First-principles data

HSE06@PBE run on CdMg₅O₆ (P3m1), 8 GPa finished: calculated min. direct gap = 2.648 eV